formula, system, method, remark, segregation energy from an interstitial site in bulk Cu (negative if bound) (most stable site) [eV]
boron solute at the Σ11[1-10](113) symmetrical tilt grain boundary in face-centered cubic copper, A = 0.85 nm² per solute, PBEsol, the same calculation in r2SCAN missed its lab check, -1.23